Q: What does DD-r²SCAN give for substitutional Ni on the La site in hexagonal lanthanum oxide [P-3m1] (net spin 4 μB at charge +1 and 3 μB at charge 0) (remark: the same atoms are lower as another defect; such values missed their lab check)?
A: The Franck–Condon energy E<sub>FC</sub> in final charge state +1, from the ground-state geometry of initial charge state 0 is 1.06 eV, the Huang–Rhys factor on the q = +1 potential energy surface, starting from the q = 0 structure is 38, the effective phonon frequency ħΩ for charge state +1 in the +1/0 configuration coordinate diagram is 23 meV, the Franck–Condon energy E<sub>FC</sub> in final charge state 0, from the ground-state geometry of initial charge state +1 is 1.20 eV, the Huang–Rhys factor on the q = 0 potential energy surface, starting from the q = +1 structure is 40 and the effective phonon frequency ħΩ for charge state 0 in the +1/0 configuration coordinate diagram is 25 meV.

Task: estimate the DFT-PBEsol result for Y_Hf in the a-HfO<sub>2</sub>/a-SiO<sub>2</sub> stack between TiN(001) contacts with 1.7 excess O per nm² (2.6 Å from the electrode's outer plane at interface 1 (with the amorphous HfO2), at a site bonded to 1 N + 6 O, 8.6×10¹³ per cm²) (remark: one site in one model; includes a wider rearrangement of the stack; not checked against measurements).
Answer: formation energy at the electrode's Fermi level against hcp Y and hcp Hf -0.29 eV

Q: What does HSE06 at r²SCAN's lattice give for a pair made of H at an interstitial site and the As vacancy in B3 aluminum arsenide (charge -1, Cs symmetry, local vibrational mode: the 2nd highest of 5, a bend or wag of H across its bonds to Al and Al)?
A: The vibrational wavenumber in the harmonic approximation using a cell with 64 sites and a single k point is 489 1/cm.

Task: estimate the r²SCAN+rVV10 result for the etch step (*O)SiF3 + HCl(g) → *OH + SiClF3(g) (HCl breaking the last Si-O back bond; once the site has reacted with 2 HF) on α-quartz SiO2(10-10) with 7.6 vicinal silanols per nm² (1.31 nm² cell).
Answer: vacuum-aligned HOMO level of the starting slab -8.33 eV, vacuum-aligned LUMO level of the starting slab -2.16 eV, E<sub>HOMO</sub> of the reacted slab (E<sub>vac</sub> = 0, any gas product removed) -8.50 eV and lowest unoccupied energy level of the slab relative to vacuum after the reaction step and removal of any gaseous product -2.14 eV

Q: What does ωB97M-V on a saddle from the learned potential OrbMol-v2 give for the gas-phase ligand exchange RuF5 + SiH3N(CH3)2 → Ru(N(CH3)2)F4 + SiH3F (remark: not checked against measurements; DFT didn't confirm this saddle)?
A: The TS electronic energy relative to isolated reactants (doublet surface) is -90.0 kJ mol⁻¹.

Task: estimate the ωB97M-V/SMD//B3LYP-D4 result for the transition state in the aqueous cleavage of the Si-Si bond of SiH2-SiH2 in the ring SiH2(SiH2)4 (a cluster model of amorphous silicon) by HF (3 further explicit waters, etchant at 1 mol/L, direct path with no adduct; at this point: Si-F forms, Si-Si breaks and 4 H transfers).
Answer: Wiberg bond order (WBO) of the silicon–silicon bond to the leaving group 0.17, IAO charge on the central Si atom 0.82 e, leaving-silicon IAO charge -0.27 e and Si-F WBO (bond being formed) 0.53

Task: estimate the DFT-r2SCAN result for an O atom (bonded to 2 In and 1 Zn; 2.89 Å from the defect) at an O vacancy with one H 2.5 Å away (charge -1; as H on metal; the missing O was bonded to 3 In and 1 Zn; the metals nearest to the vacant site are In at 1.6 Å, In at 1.8 Å, Zn at 2.7 Å, In at 2.7 Å and In at 3.3 Å) in amorphous multicomponent oxide with In, Ga and Zn cations in a mole ratio of 5:1:3 (remark: such values missed their lab check; a learned potential made the glass; metals trap two of the electrons, and in HSE06 such forms are almost never as stable as charge +1).
Answer: C_Q(¹⁷O) 5.31 MHz and EFG asymmetry parameter η 0.81

Task: estimate the DFT-HSE06 result for substitutional Co on the Ti site in anatase titanium dioxide [I4<sub>1</sub>/amd] (charge -1, spin 2, about Cs symmetry, nucleus: O with 2 Ti at 1.86 to 1.94 Å and 1 Co at 1.99 Å, 1.99 Å from the atom with the most spin, mean of 2 alike).
Answer: p-orbital spin population in the atom's PAW sphere 0.070 electrons

Q: What does DD-PBE0 on HSE06 geometries give for a pair made of substitutional La on the Zr site and substitutional Cl on the O site in monoclinic zirconia (charge +1, spin 1/2, on the O site with 3 Zr at a mean 2.09 Å, about C1 symmetry, nucleus: Cl with 2 O at 2.35 to 2.68 Å, 3 Zr at 2.49 to 2.97 Å and 1 La at 2.84 Å, part of the defect, 2.35 Å from the atom with the most spin) (remark: this charge is never the stable one; the isotropic part lacks core polarization)?
A: The a<sub>iso</sub>(³⁵Cl) is 68.3 MHz and the anisotropic ³⁵Cl hyperfine parameter b (A∥ = a + 2b) is 29.2 MHz.

Task: estimate the PBEsol on HSE06 geometries result for a pair made of substitutional Y on the Zr site and substitutional N on the O site in ordered Hf<sub>0.5</sub>Zr<sub>0.5</sub>O<sub>2</sub> [Pc] (polar orthorhombic phase, Hf and Zr in alternate (001) planes, charge +1, spin 1/2, on the O site with 2 Hf and 1 Zr at a mean 2.11 Å, about C1 symmetry, nucleus: Hf with 6 O at 2.01 to 2.20 Å and 1 N at 2.16 Å, 2.16 Å from the atom with the most spin).
Answer: Voronoi atomic spin population ρ -0.010 electrons

Task: estimate the ωB97X-D3(BJ) result for the gas-phase oxidative addition of HI to the iridium complex Ir(hfac)(CO)<sub>2</sub>, yielding IrH(hfac)I(CO)<sub>2</sub> (hfac: hexafluoroacetylacetonate) (remark: the path may end in a higher isomer of the product).
Answer: I–H distance in the product (broken bond) 4.30 angstrom, BO_Mayer(I–H) of the broken bond in the product 0.14, newly formed Ir–I bond distance in the product 2.70 angstrom, Ir–I Mayer bond order in the product (new bond) 0.62, newly formed Ir–H bond distance in the product 1.60 angstrom and Ir–H Mayer bond order in the product (new bond) 0.78

Task: estimate the r²SCAN+rVV10 result for an MFM capacitor at V = 0 (film: Pca21 Hf<sub>0.5</sub>Zr<sub>0.5</sub>O<sub>2</sub> (001), both electrodes: Mo (110)) (8 cation planes thick, ordered alloy, bcc Mo strained to fit the film, abrupt single-domain model, polarization counted from cubic fluorite, with Sc in place of all the outermost cations and 1/2 O removed for each outermost cation at its top interface, polarized toward the top interface, planes counted from the interface that the polarization points away from) (remark: not checked against measurements; the film became distorted at an interface).
Answer: average cation Bader charge in cation layer 1 2.43 e, average cation Bader charge in cation layer 2 2.67 e, average cation Bader charge in cation layer 3 2.67 e, average cation Bader charge in cation layer 4 2.67 e, average cation Bader charge in cation layer 5 2.67 e and average cation Bader charge in cation layer 6 2.67 e